DFT results

Task: estimate the DFT-r2SCAN result for cubic Laves phase HfMo₂.
Answer: rms group velocity of electrons at the Fermi energy 6.14 10⁵ m/s, ħω_p,a 5.12 eV, b-axis plasma frequency 5.12 eV and plasma frequency along the c axis 5.12 eV

Task: estimate the r2SCAN0 result for B₂LuO₆Y in C2/m.
Answer: E_form -3.43 eV per atom

Q: What does DFT-r2SCAN give for CuSe₂Ta in P6₃mc?
A: The V/N is 18.7 Å³/atom.

Q: What does DFT-r2SCAN give for Ba₂F₂₄Ga₄Mg₇Rb₂ in P3̄m1?
A: The V/N is 13.2 Å³/atom.

Q: What does r2SCAN+rVV10 give for Mg₂O₆SbTl in R3?
A: The E_form is -2.03 eV per atom.

Q: What does r2SCAN+rVV10 give for Ba2Nd7P6 in C2/m?
A: The highest Γ-point phonon frequency without LO–TO splitting is 298 cm-1, the lowest optical phonon frequency is 10 cm-1 and the frequency of Ba vibrating in phase with its periodic images is 35 cm-1.

Task: estimate the r2SCAN+rVV10 result for CsYO2 in P63/mmc.
Answer: highest Γ-point phonon frequency without LO–TO splitting 504 cm-1, frequency of the most intense IR-active mode 244 cm-1, relative contribution of the strongest band to the total infrared intensity 71 %, band strength A of the most intense infrared absorption 2047 km/mol per formula unit and total IR intensity per unit volume 39.47 km/mol per Å³

Task: estimate the AMSET (on HSE06's bands) result for AlAs₄GaHgSi in I4̄ (wavelength: 940, thickness: 600, diameter: 5, bias: 1.2, gap: HSE06, bands: hse06).
Answer: photodiode electron mobility μn 2214.4 cm²/Vs and μp in the photodiode 312.6 cm²/Vs

Task: estimate the DFT-r2SCAN result for K₂O₆SbTa in P23.
Answer: K0 94 GPa

Q: What does DFT-r2SCAN give for the (0001) surface plane of AlNb₃Ti₂ in P3̄m1?
A: The surface energy per unit area is 2.16 J/m^2.

Q: What does DFT-HSE06 give for YBiO4 in P2/c?
A: The calculated Eg is 2.15 eV.

Task: estimate the r2SCAN+DMFT at 600 K with a fixed double counting, paramagnetic result for Tc2CuIn8 in P4/mmm (double counting: fixed, kelvin: 600).
Answer: energy gap from paramagnetic DMFT 0.0 eV, ratio of the DMFT effective mass to the band mass 1.17, DMFT electronic specific heat coefficient per formula unit 20.5 mJ/(mol K²), largest long-lived local moment along one axis in paramagnetic DMFT 0.29 μ_B and largest unscreened (instantaneous) local moment along one axis within DMFT 1.73 μ_B